Calculations on AgZnPdF6 (C2/c, no. 15) with r2SCAN meta-GGA yield an rms displacement u_rms of Ag along [100] at T = 298 K of 0.133 Å, an rms displacement of Ag along the b axis at 298 K of 0.120 Å, a 298 K rms displacement ⟨u_c²⟩^(1/2) of silver atoms of 0.110 Å, an rms displacement u_rms of Zn along [100] at T = 298 K of 0.110 Å, an rms displacement of Zn along the b axis at 298 K of 0.104 Å and a 298 K rms displacement ⟨u_c²⟩^(1/2) of zinc atoms of 0.144 Å.